When the (0001) surface of Cu8Ag (R-3) (12.5 Å thick) is calculated with r²SCAN+D4, the calculated band gap is 0.00 eV.
We ran hybrid DFT (HSE06) on the (110) surface of Sc8C2N3 (C2/m) (16.6 Å thick) and found that its work function is 3.25 eV.
When the (100) surface of MnAl3 (P42/mnm) (15.5 Å film) is calculated with hybrid DFT (HSE06) (remark: doubtful: it includes the strain energy of another functional's geometry), the surface energy is 1.13 J/m2.
When a neutral Mo vacancy (site 1 of 3) in Mo6WTa (P4/mmm) (32-atom supercell, referenced to the pure elements) is calculated with r²SCAN-L (remark: doubtful: it includes the strain energy of another functional's geometry), the formation energy is 3.72 eV.
When Sb at the Li position in lithium niobite (LiNbO2) (sublattice concentration 1/8) is calculated with MACE-MPA-0 (machine-learned potential), the substitution energy is 6.01 eV.
We ran r²SCAN+rVV10 on S substituting for Cl in Li2IrCl6 (R-3) (4.17% S) (remark: doubtful) and found that its density of states within about 0.4 eV of the Fermi level is 0.367 states/eV per atom, its spin polarisation near the Fermi level is -51.58 %, its net spin moment of the cell is 1 μB and its largest spin moment on one atom is 0.646 μB.
When Cr2Zr3N5 (C2/m) is calculated with DFT (r2SCAN), the net magnetic moment is 0.47 μB/atom.
We ran MACE-MPA-0 (machine-learned potential) on Ta2Nb (I4/mmm) and found that its formation energy is -0.01 eV/atom.